Simulation summary

bare Pt(111), In atom (in C2H6In; bonded to 2 C, and to 3 Pt of the surface) of the adsorbed product of the step InMe3 → InMe2* + Me*, coverage 0.94 per nm² by r2SCAN+rVV10 (remark: the program warned about the relaxation's electronic state; the product may have lower forms) → In–C bond length 2.18 Å, closest In–Pt contact distance to the surface 2.77 Å, largest In(adsorbate)–Pt(surface) bond distance 2.84 Å, height above the topmost non-hydrogen atom of the adsorbate-free surface 2.3 Å